Compound  System  Method  Remark  E_seg vs. substitutional solute in bulk CuAl2 (E_seg < 0: segregation favored) [eV]
Zn on Cu sites at the (211) twin boundary in θ-CuAl2  one solute per 0.74 nm² of GB, occupying the most loosely packed Cu site  r²SCAN  not checked against measurements  0.00